Simulation summary

Task: estimate the DFT (PBEsol) result for a neutral Y-on-Ba antisite defect (site 1 of 2) in Ba3O9Sb2Y [P-3m1] (periodic cell with 30 atoms) (remark: doubtful: the cell's symmetry or starting geometry may have kept it from a lower structure).
Answer: electronic density of states near the Fermi level (within about 0.4 eV) 0.074 states/eV per atom

Q: What does rMS-RPBEl give for La substituting for Nb in A15 Nb3Sn [Pm-3n] (1 in 24)?
A: The electronic density of states near the Fermi level (within about 0.4 eV) is 1.075 states/eV per atom.

Task: estimate the DFT (PBEsol) result for a neutral P-site vacancy (6-fold site) in La2P3Pd4 [C2] (periodic cell with 36 atoms).
Answer: electronic density of states near the Fermi level (within about 0.4 eV) 0.346 states/eV per atom

Q: What does MS-PBEl give for a neutral Ir-on-Hf antisite defect in HfInIr2 [I4/mmm] (periodic cell with 32 atoms)?
A: The electronic density of states near the Fermi level (within about 0.4 eV) is 0.288 states/eV per atom.

Task: estimate the DFT (r2SCAN) result for Ca replacing Sr (12-fold site) in Sn2Sr3Zn2 [C2/m] (site fraction 1/15).
Answer: electronic density of states near the Fermi level (within about 0.4 eV) 0.421 states/eV per atom

Q: What does vdW-DF2 give for AlLa4S2Sb [P2/m]?
A: The electronic density of states near the Fermi level (within about 0.4 eV) is 0.650 states/eV per atom.

Q: What does OFR2 give for VFe4Au [F-43m] (remark: doubtful)?
A: The electronic density of states near the Fermi level (within about 0.4 eV) is 0.644 states/eV per atom, the spin polarization P close to the Fermi level is -12.24 % and the largest local spin magnetic moment μ_spin is 2.007 μ_B.

Task: estimate the DFT (r2SCAN) result for La replacing Ce in C15 CePt2 (x_La = 25%).
Answer: electronic density of states near the Fermi level (within about 0.4 eV) 0.788 states/eV per atom and spin polarization P close to the Fermi level 38.65 %

Q: What does BEEF-vdW give for CsCl-type RuSi [Pm-3m]?
A: The electronic density of states near the Fermi level (within about 0.4 eV) is 0.167 states/eV per atom.

Task: estimate the DFT (r2SCAN) result for As3Pd4SbSr2 [P-4m2].
Answer: electronic density of states near the Fermi level (within about 0.4 eV) 0.478 states/eV per atom

Task: estimate the DFT-LDA result for Ga7AlN5As3 [P3m1].
Answer: electronic density of states near the Fermi level (within about 0.4 eV) 0.089 states/eV per atom

Task: estimate the r²SCAN+D3(BJ)-ATM result for Mg6InGa5 [C2/m].
Answer: electronic density of states near the Fermi level (within about 0.4 eV) 0.317 states/eV per atom

Task: estimate the DFT-LDA result for Co2Mn2Ni5 [C2/m].
Answer: electronic density of states near the Fermi level (within about 0.4 eV) 1.478 states/eV per atom, spin polarization P close to the Fermi level -15.57 % and largest local spin magnetic moment μ_spin 2.834 μ_B

Task: estimate the DFT-LDA result for Co3In2O8 [C2/m].
Answer: electronic density of states near the Fermi level (within about 0.4 eV) 0.648 states/eV per atom and spin polarization P close to the Fermi level -29.87 %

Q: What does rev-vdW-DF2 give for Mo2S4SeTe3V2 [Pm]?
A: The electronic density of states near the Fermi level (within about 0.4 eV) is 0.374 states/eV per atom, the spin polarization P close to the Fermi level is -22.52 %, the largest local spin magnetic moment μ_spin is 0.715 μ_B and the ΔH_mix relative to VMoS2Te2 (R3m) and VMoS2Se2 (R3m) is 4.494 meV/atom.

Task: estimate the hybrid DFT (HSE06) result for Zr9Mo3PdRh5 [P-31m] (middle pair).
Answer: electronic density of states near the Fermi level (within about 0.4 eV) 0.426 states/eV per atom